Within r²SCAN + spin-orbit coupling, Pt2B [P63/mmc] (r2SCAN structure) (remark: the lattice has imaginary phonons at 295 K in one or more functionals) is found to have an average carrier speed at the Fermi level of 5.41 ×10⁵ m/s.
Al on Si's site in HfSiO4 [I41/amd] (charge 0, spin 1/2, about Cs symmetry) was studied in DD-PBE0 on HSE06 geometries (remark: a lower, rearranged state exists), where its total spin population on the Al atoms equals -0.01 electrons, its total spin population on the Hf atoms equals -0.02 electrons, its total spin population on the O atoms equals 1.03 electrons and its total spin population on the Si atoms equals 0.00 electrons.
The adsorbed product of the step H2 → H* + H* (H2 dissociates at a bond to H) on (0001) face of ruthenium with 25% of its hcp hollows filled by oxygen in a 2×2 superstructure (coverage 0.99 per nm²) was studied in r²SCAN on r²SCAN+rVV10 geometries (remark: the product may have lower forms), where its WF after adsorption equals 5.26 eV.
the solution-phase reaction HF + GeH(GeH3)3 → GeF(GeH3)3 + H2 (solvent: water) (undissociated molecules at 1 mol/L in pure water, no explicit solvent) was studied in DLPNO-CCSD(T)/CBS//B3LYP-D4 plus ωB97M-V/SMD solvation (remark: checked against only a few measurements; the continuum hydrates HF too weakly), where its Gibbs free energy change for the reaction at 25 °C equals -15.6 kJ/mol.
Within DD-RSH-CAM, Sc-site Zr in C-type O3Sc2 (on the 8a site with 6 O neighbours at a mean 2.12 Å) (remark: this method missed its lab check on levels) is found to have a free-to-bound emission linewidth at 300 K (hole capture in charge state 0) of 0.71 eV.
The reaction MoCl4* + H2 → MoHCl3* + HCl on amorphous HfO2 substrate with 6.7 OH sites per square nanometer bearing the surface-bound MoCl4 and Cl fragments of a dissociated MoCl5 molecule (1.19 nm² cell, gas at 10 Pa) was studied in transition-state theory on optB88-vdW//r²SCAN+rVV10 (remark: not checked against measurements; one patch of a glass that a learned potential made), where its activation energy of the reaction from the adsorbed state, from the local Arrhenius slope at 250 °C equals 1.10 eV, its common logarithm of the forward reaction rate coefficient (per second, from the adsorbed state) at 250 °C equals 0.0, its log10 of the reverse rate constant in s⁻¹ at 250 °C equals 10.7, its Ea for desorption of the gaseous product (Arrhenius, 250 °C) equals 0.45 eV, its log10 of the rate coefficient for desorption of the gaseous product in s⁻¹ at 250 °C equals 10.8 and its log10 of the reaction probability at 250 °C equals -13.7.
The reaction P=O + H2O → P(OH)-OH of one molecule with one P=O bond in BPSG oxide with atomic ratios B/Si = 3/14 and P/Si = 2/14 (simulation cell Si28B6P4O75) (at one 1.45 Å bond picked for a low transition state, with the attacked P bonded to 4 O, and the double bond's O to 1 P, with the molecule beside it, before it reacts) was studied in r²SCAN+rVV10 (remark: the glass is a bond-switching model; other bonds change too), where its Bader charge on the attacked P atom equals 3.80 e, its QTAIM charge of the double-bond oxygen atom equals -1.46 e, its q_Bader(O of the molecule) equals -1.40 e and its atoms-in-molecules (AIM) net charge of the transferred hydrogen equals 0.68 e.
O2 adsorbed on bare α-MoO3(010) (coverage 0.77 per nm², intact) was studied in RPBE-D3//r²SCAN+rVV10 (remark: not checked against measurements), where its adsorption energy, defined as E(adsorbate/surface) − E(surface) − E(free adsorbate) equals -0.06 eV.
Ta-site Ti in NTa2 [P-31m, trigonal] was studied in optB86b-vdW on r²SCAN geometries (remark: not checked against measurements), where its E_sol(Ti), μ_Ti = E_bulk(Ti), μ_Ta = E_bulk(Ta) equals -0.88 eV.
The etch step (*O)2SiF2 + CF2(g) → (*O)SiF2-CF2-*O (CF2 inserting into the Si-O back bond; once the site has reacted with 1 HF) on amorphous SiO2 slab terminated with OH at an areal density of 4.1 nm⁻² (at a site with one Si that starts bonded to F at 1.57, F at 1.58, O at 1.59 and O at 1.61 Å, whose 1.61 Å bond breaks, 1.45 nm² cell) was studied in HSE06-D3(BJ)//r²SCAN+rVV10 (remark: one patch of a glass that a learned potential made; one site of one small amorphous model; the surface is metastable, as it has a lower form), where its theoretical energy gap Eg of the thin slab with its surface states prior to the reaction equals 7.41 eV, its E_HOMO (slab, before reaction, vs. vacuum) equals -8.98 eV, its lowest unoccupied level of the slab relative to the vacuum level before reaction equals -1.57 eV and its theoretical bandgap of the thin slab with surface states in the adsorbed-product configuration equals 7.40 eV.
C(OH)2⁺ formation from gas-phase CO(OH)2 (e⁻ + CO(OH)2 → C(OH)2⁺ + O + 2e⁻) (parent molecule: carbonic acid) was studied in PBE0-D3(BJ)//ωB97X-D3(BJ), where its thermochemical onset at 0 K equals 15.59 eV.
the fragmentation of gaseous SiFI⁺ to SiF⁺ and a neutral I atom was studied in ωB97M-V//ωB97X-D3(BJ) (remark: not checked against measurements), where its fragmentation energy at 0 K equals 0.76 eV.
An O atom (bonded to 1 In and 3 Zn; 2.67 Å from the defect) at an O vacancy holding two H (charge +2; as one H on metal and a hydroxyl; the missing O was bonded to 1 In and 3 Zn; nearest metals Zn at 1.8 Å, In at 2.0 Å, Zn at 2.4 Å, Zn at 2.4 Å and In at 3.6 Å) in amorphous InGaZnO_x (In/Ga/Zn molar ratio 5/1/6) was studied in r²SCAN (remark: not checked against measurements; a learned potential made the glass; includes a lasting rearrangement of the glass; without the cell's charged background, about 0.2 eV higher per unit of positive charge; with the core hole its sign may differ), where its O 1s BE shift (initial state only) vs. mean O BE of the defect-free film equals -0.12 eV and its O 1s binding energy shift in the initial-state approximation, relative to the same atom without the defect equals 0.56 eV.
a Si dangling bond (backed by three O) with added H near the interface of SiO2 on Si(001) (3.1 Å into the amorphous SiO2 from interface 1) was studied in HSE06 (remark: one site in one model; a lower structure may be missing; this method missed its lab check), where its passivation reaction energy referenced to molecular H2 (EF at Si mid-gap, negative = exothermic) equals -2.02 eV.
orthorhombic PdSi was studied in PBEsol (remark: not checked against measurements), where its squared Drude plasma frequency (ħω_p)² along a equals 35.2 eV², its b-axis Drude plasma energy squared equals 27.3 eV² and its (ħω_p,c)² equals 23.4 eV².
The model's 10 Ti atoms bonded to three N and one O in the electrode in a stack of HfO2 (monoclinic, (001) orientation) between TiN(111) electrode layers was studied in PBEsol on r²SCAN geometries (remark: atoms' shifts narrowly missed their lab check; one small model of the interface), where its average initial-state shift of the titanium 2p binding energy with respect to its mean value inside the electrode equals -0.46 eV, its minimum initial-state Ti 2p binding energy minus the mean value inside the electrode equals -0.75 eV and its maximum initial-state Ti 2p core-level shift relative to the mean line inside the electrode equals -0.34 eV.